Computed values

We ran LAK on r2SCAN geometries on an O atom (bonded to 2 In and 2 Zn; 3.50 Å from the defect) at an O vacancy (charge 0; the missing O was bonded to 3 In and 1 Zn; nearest metals In at 1.8 Å, In at 2.0 Å, Zn at 2.5 Å, In at 2.7 Å and In at 3.5 Å) in a-InZnO (In:Zn = 1:3) (remark: such values missed their lab check; a learned potential made the glass; it may ionize in a larger cell) and found that its ¹⁷O quadrupolar coupling constant C_Q is -1.52 MHz.
When a supported cluster of 6 rhenium atoms on bare β-Mo2N(001) (most stable configuration found, no reaction with the surface) is calculated with r2SCAN+rVV10 (remark: this method missed its lab check; a larger cell may hold a lower, longer shape; rests on an intact structure that is metastable against reacting with the surface; the slab's magnetism may be an artefact; a cluster reacted with the surface in this method), the binding energy per atom relative to isolated adatoms (positive = bound) is 1.23 eV, the dissociation energy for loss of one atom as an isolated adatom is 1.38 eV, the energy per atom relative to the bulk metal is 1.61 eV, the E_bind per atom, free-atom reference (positive = stable) is 6.35 eV, the fragmentation energy into adsorbed clusters of 4 and 2 atoms is 3.10 eV and the fragmentation energy into adsorbed clusters of 3 and 3 atoms is 3.38 eV.
We ran r2SCAN on Ni solute in trimolybdenum silicide (Pm-3n, #223) (element-rich limits at μi = μi(pure element) or where a vacancy formation energy reaches zero, other compounds neglected) (remark: not checked against measurements) and found that its equilibrium interstitial diffusion activation energy Q in the Mo-rich limit, measured from its lowest-energy site is 5.33 eV and its equilibrium interstitial diffusion activation energy Q in the Si-rich limit, measured from its lowest-energy site is 4.34 eV.
We ran a mean-field microkinetic model on r2SCAN+rVV10//rev-vdW-DF2 (worse than guessing on published processes) on thermal Ru ALD on Ru(10-11) using Ru(C6H6)(chd) followed by N2H4 (doses: 10 Pa for 2 s then 100 Pa for 10 s, with 5 s purges, chd: 1,3-cyclohexadiene) (remark: this model missed its lab check; the model has no sink for the precursor's carbon, so any that stays limits growth; self-limited growth; growth that counts as self-limited may still rise with the dose) and found that its net growth per cycle (GPC) of Ru at 400 °C is 1.7 atoms/nm².
We ran HSE06-D3(BJ)//r2SCAN+rVV10 on the ligand transfer F* + Zn(C2H5)2 → C2H5* + ZnF(C2H5), which hands C2H5 to a top Al atom (originally bonded to 2 O and 2 F) on amorphous Al2O3 with 7.2 F/nm² (lateral cell area of 1.11 nm²) (remark: not checked against measurements; one patch of a glass that a learned potential made; the surface is metastable, as it has a lower form) and found that its initial-state adsorption energy E_ads (negative values indicate binding) is -0.84 eV, its net reaction energy including product desorption, relative to the separated reactants is 0.57 eV, its ΔE_rxn (separated reactants → adsorbed products, before desorption) is -0.61 eV and its E_des(product) is 1.18 eV.
We ran BEEF-vdW on rev-vdW-DF2 geometries on an ordered monolayer of the carboxylic acid C11H5F17O2 (R-COOH → RCOO* + ½ H2, R = 1H,1H,2H,2H-perfluorodecyl) on pristine Co(0001) (remark: not checked against measurements; a small difference, which magnifies errors) and found that its differential reaction energy per molecule from 2.72 to 3.17 molecules/nm² (negative = favorable) is -2.1 eV and its differential reaction energy per molecule from 3.17 to 3.81 molecules/nm² (negative = favorable) is -1.3 eV.
When a Tc(Ti) center in tetragonal strontium titanium oxide (I4/mcm, #140) (charge 0, spin 3/2, about C1 symmetry, nucleus: Ti with 6 O at 1.88 to 2.05 Å, 3.9 Å from the atom with the most spin, mean of 3 alike) is calculated with DD-PBE0 on HSE06 geometries (remark: hardly checked against measurements for such a metal; some of the distortion may be the host's own), the A_iso(⁴⁷Ti) is 0.90 MHz and the ⁴⁷Ti anisotropic hyperfine coupling b (A∥ = a + 2b) is -0.07 MHz.
We ran HISS on Mg on Hf's site next to Ti on Hf's site in monoclinic HfO2 (P21/c) (net spin 0 μB at charge 0 and 1 μB at charge -1, in a metastable form at charge 0) (remark: may be a broken-symmetry spin state; one charge is never the lowest (negative U); the carrier changes its orbital on the way; the host also self-traps holes; from an extrapolated curve; such barriers missed their lab check, and real ones can be far lower) and found that its classical barrier for hole capture at charge state -1 (configuration-coordinate diagram) is 0.01 eV and its Marcus-theory energy barrier to hole capture, initial charge -1 is 0.01 eV.
When a Zn atom (bonded to 4 O; 3.77 Å from the defect) at an O vacancy (charge 0; the missing O was bonded to 3 In; nearest metals In at 1.8 Å, In at 2.0 Å, In at 2.5 Å, Zn at 3.4 Å and Ga at 3.5 Å) in amorphous InGaZnO_x (In/Ga/Zn molar ratio 2/3/1) is calculated with r2SCAN (remark: not checked against measurements; a learned potential made the glass; with the core hole its sign may differ), the Zn 1s binding energy shift without final-state effects, relative to the Zn average in the defect-free film is 0.51 eV and the initial-state contribution to the Zn 1s binding energy shift, referenced to the same atom with no defect present is 0.05 eV.
We ran HSE06 on interstitial O near the interface of SiO2 on the polar faces of GaN (0.2 Å into the GaN from interface 1, the Ga face, (0001), of GaN against SiO2, bonded to 2 Ga + 1 N at charge +2, bonded to 3 Ga at charge -2) (remark: one site in one model; one charge is only metastable; this method missed its lab check) and found that its thermodynamic charge transition level ε(+2/+1) referenced to the GaN valence band maximum is -0.39 eV, its Ec − E(+2/+1), GaN is 3.60 eV, its +2/+1 CTL referenced to the VBM of amorphous SiO2 is 0.65 eV and its E_CBM(a-SiO2) − ε(+2/+1) is 6.83 eV.
When an O atom (bonded to 1 Si at 1.62 Å and 1 La at 2.20 Å with an angle of 149°; bonded to the added La; 3.7 Å into the amorphous SiO2 from the electrode's outer plane) at La on Si's site (2.9 Å into the amorphous SiO2 from the electrode's outer plane) in a stack of a-SiO2 between two TiN(001) contacts (1.7 extra O/nm²) is calculated with LAK ΔSCF on r2SCAN geometries (remark: atoms' shifts narrowly missed their lab check; one small model of the interface; atoms move off their sites; the shift's zero is unsure by a few tenths of an eV), the ΔEB(O 1s) relative to the mean EB 3 to 5.5 Å from the metal in amorphous SiO2 without the defect is -2.21 eV.
We ran RPBE//r2SCAN+rVV10 on initially bare 4H-SiC(11-20) after adsorption of 3.7 H per nm² (lateral cell area of 1.07 nm²) (remark: r2SCAN+rVV10 missed its lab check on level shifts) and found that its shift of the vacuum level from the unmodified surface, relative to the potential deep in the slab is -0.30 eV.
When a Si atom (in C8H21N2Si; bonded to H and 2 N, and to O of the surface) of reacted SiH2(NHtBu)2 (split into C8H21N2Si (on Cu and O) and OH (with O from the slab, with no bond to the surface)) on bare Cu2O (111) substrate (surface coverage 0.81 nm⁻²) is calculated with r2SCAN on r2SCAN+rVV10 geometries (remark: another termination may be more stable; the surface is metastable, as it has a lower form; includes a rearrangement of the slab; other products may be lower), the ground-state Bader charge of Si is 3.01 e, the QTAIM charge of Si in the presence of the core hole, including the hole's charge is 2.79 e and the extra electrons in the adsorbate's Bader volumes with the core hole relative to the ground state (overestimate of charge transfer) is 0.35.
When gaseous MoH(CH3)I4 is calculated with ωB97X-D3(BJ), the electric dipole moment is 1.74 D.
We ran r2SCAN on a S(Si)-In(Si) pair in c-elemental silicon (lowest-energy structure taken separately for each charge) and found that its trap level Et − Ev (+/0) is 0.61 eV, its pressure coefficient of the (+1/0) charge transition level with respect to the valence band edge is -5 meV/GPa and its pressure coefficient of EC − ε(+1/0) is -13 meV/GPa.
When CH3C(CH2)N adsorbate on Al/Cu-terminated η2-CuAl(001) slab (axes b < c < a) is calculated with rev-vdW-DF2, the q_ads (Bader) is -1.61 e, the ΔΦ upon adsorption (1 adsorbate per 1.23 nm²) is -0.22 eV and the largest harmonic frequency of the adsorbed species is 3037 cm^-1.
We ran DD-PBE0 on HSE06 geometries on a H(i)-Ti(Hf) pair in hafnium orthosilicate (I41/amd, #141) (charge 0, spin 1/2, about C1 symmetry, nucleus: O with 1 Si at 1.62 Å, 1 Hf at 2.11 Å and 1 Ti at 2.17 Å, 2.17 Å from the atom with the most spin) and found that its Fermi contact hyperfine coupling a_iso of ¹⁷O is 2.32 MHz, its anisotropic ¹⁷O hyperfine coupling constant b (A∥ = a + 2b) is -0.69 MHz and its ∫(ρ↑ − ρ↓) dV over the atom's Voronoi cell is 0.000 electrons.
When a V(Se)-N(Se) pair in zinc-blende ZnSe (charge +1, atom: Se with 4 Zn at 2.37 to 2.50 Å, 4.0 Å from the defect) is calculated with r2SCAN, the ground-state Bader charge of Se is -0.80 e and the Δq_Bader(Se) relative to the pristine bulk is 0.01 e.
When Mo at the Σ3 (112)[1-10] symmetric tilt grain boundary in fcc Cu (substituting for Cu, 1.6 solute atoms per nm²) is calculated with PBEsol + Landauer transport (remark: the same calculation in r2SCAN missed its lab check on pure metals' clean boundaries; what a magnetic solute adds depends strongly on the functional; the functionals differ on the solute's moment; may not be converged; its magnetic state is unsure), the solute-induced increase in specific grain boundary resistance is 0.553 fΩ m², the resistance-area product is 0.657 fΩ m², the mean electron reflection probability is 42.5 % and the area-normalised Landauer conductance, G/A is 0.6473 ×10¹⁵ S/m².
When Cl bound to the C vacancy in hafnium monocarbide (Fm-3m, #225) (Cl neighboring 6 Hf, incl. C vacancy formation, μ_Cl from HCl with H2 as product, μ_C from pure C) is calculated with PBEsol on rescaled r2SCAN geometries (remark: not checked against measurements), the heat of solution without zero-point correction is 1.25 eV and the ZPE-corrected solution energy (ZPE from r2SCAN) is 1.26 eV.
We ran r2SCAN on a Zn atom (with a share of the trapped electrons; neighbours O at 1.97, 2.12 and 2.18 Å; nearest metal Zn at 2.46 Å; 1.78 Å from the defect) at an O vacancy holding one H (charge -1; as H on metal; the missing O was bonded to 4 Zn; nearest metals Zn at 1.6 Å, Zn at 1.8 Å, Zn at 2.1 Å, Zn at 2.3 Å and Zn at 3.1 Å) in amorphous Ga-Zn oxide (Ga:Zn = 1:5) (remark: not checked against measurements; a learned potential made the glass; it may ionize in a larger cell; metals trap two of the electrons, and in HSE06 such forms are almost never as stable as charge +1; without the cell's charged background, about 0.2 eV higher per unit of positive charge; with the core hole its sign may differ) and found that its Zn 1s binding energy shift without final-state effects, relative to the Zn average in the defect-free film is 0.87 eV and its initial-state contribution to the Zn 1s binding energy shift, referenced to the same atom with no defect present is 0.46 eV.
When MgZnO2 (Pmc21) with 12.5% of the Mg sites occupied by Al (2.6×10²¹ cm⁻³) (ordered alloy, periodically repeated neutral dopants, lattice constants fixed at the undoped r2SCAN values, no SOC) is calculated with TASK on r2SCAN geometries (remark: not checked against measurements), the Fermi level position above the conduction band edge of the undoped host in the rigid-band approximation (RBA) at the same electron count is 1.484 eV and the rigid-band density of states at the Fermi level of the undoped host at the same electron concentration is 3.4e+21 per eV per cm³.
We ran ωB97X-D3(BJ) on gaseous Co(acac)I (acac: acetylacetonate) and found that its electric dipole moment is 6.37 D.
We ran LAK on r2SCAN geometries on InAlP2 (P-4m2) with 3.12% of the P sites occupied by Te (6.8×10²⁰ cm⁻³) (ordered alloy, periodically repeated neutral dopants, lattice constants fixed at the undoped r2SCAN values, no SOC) (remark: the same calculation in HSE06 missed its lab check; the sampled k-points may miss some valleys) and found that its EF relative to the VB edge is 2.541 eV, its optical m* for n-type carriers is 0.462 m_e and its ωp (unscreened) is 1.42 eV.
When a Ba(Zr) center in monoclinic zirconium oxide (P21/c, #14) (N↑ − N↓ equivalent to 1 μB at q = +1 and 0 μB at q = 0) is calculated with HSE06 + one-dimensional multiphonon theory (remark: the same atoms are lower as another defect; the host also self-traps holes; from an extrapolated curve; near or past the s-wave limit, so it only shows fast capture; such values missed their lab check badly, and real capture can be far faster), the hole capture cross section by direct multiphonon emission at 300 K for the defect in charge state 0 is 1.9e-14 cm², the hole capture cross section by direct multiphonon emission at 150 K for the defect in charge state 0 is 2.3e-14 cm², the hole capture cross section by direct multiphonon emission at 450 K for the defect in charge state 0 is 1.7e-14 cm², the direct multiphonon hole capture coefficient at 300 K for the defect in charge state 0 is 1.2e-07 cm³/s and the apparent activation energy Eσ for hole capture at charge 0, from the cross-section near 300 K is -0.01 eV.
We ran r2SCAN on an O atom (bonded to 2 In and 1 Zn; 3.18 Å from the defect) at an O vacancy (charge +2; the missing O was bonded to 3 In; nearest metals In at 2.3 Å, In at 2.5 Å, In at 3.2 Å, In at 3.6 Å and In at 3.7 Å) in amorphous In-Zn oxide (In:Zn = 5:1) (remark: not checked against measurements; a learned potential made the glass; includes a lasting rearrangement of the glass; without the cell's charged background, about 0.2 eV higher per unit of positive charge; with the core hole its sign may differ) and found that its O 1s binding energy shift without final-state effects, relative to the O average in the defect-free film is -0.52 eV and its initial-state contribution to the O 1s binding energy shift, referenced to the same atom with no defect present is -0.06 eV.
When interstitial fluorine at the Σ3 (111)[1-10] symmetric tilt grain boundary in NiAl with the CsCl structure (1.76 at/nm² of solute) is calculated with r2SCAN, the min. F-Ni interatomic distance, d_min is 2.21 Å and the additional expansion perpendicular to the boundary plane vs. the clean boundary is 0.25 Å.
When Sb_1 on Al(110) is calculated with r2SCAN+rVV10 (remark: this method missed its lab check on barriers), the adatom migration barrier for hopping in the most favourable direction is 0.731 eV, the second-lowest directional hopping barrier for surface diffusion is 0.741 eV and the adatom–substrate atom exchange barrier is 0.771 eV.
When the reaction TiF4(g) + 3 Si2H6(g) → TiSi2(s) + SiF4(g) + 3 H2(g) + 3 SiH4(g) is calculated with ωB97M-V with measured sublimation enthalpies and rev-vdW-DF2's formation energy of the solid (remark: this method missed its lab check), the enthalpy change of the reaction at 298 K is -3.07 eV.
We ran r2SCAN on a Cu(i) center in titanium monosilicide (Pnma, #62) (remark: not checked against measurements) and found that its dissolution energy of Cu, referenced to bulk Cu is 2.62 eV.
We ran binary-encounter-Bethe (BEB) theory on Hartree-Fock orbitals with an ωB97M-V threshold on gaseous SeMeBr (name: bromo(methyl)selenium) (remark: this method missed its lab check) and found that its peak value of the total electron ionisation cross-section Q_ion is 11.2 Å².
We ran HSE06 on r2SCAN geometries on Ia-3 In2O3 with 9.5×10²⁰ Pb atoms/cm³ occupying 3.12% of the In positions (r2SCAN cell dimensions of the dopant-free crystal, periodic neutral dopants on 6-coordinate sites with O ligands, local point group 2, spin-orbit effects excluded) (remark: not checked against measurements; another form is close in energy, and other methods may prefer it; its carriers are neither clearly free nor bound) and found that its mean energy of the majority-spin Pb s level in the conduction band (above the valence band edge) is 2.70 eV, its bottom of the majority-spin Pb s level in the conduction band (above the valence band edge) is 2.69 eV, its top of the majority-spin Pb s level in the conduction band (above the valence band edge) is 2.70 eV, its filling of the majority-spin Pb s level in the conduction band is 100 % and its share on Pb of the majority-spin Pb s level in the conduction band is 31 %.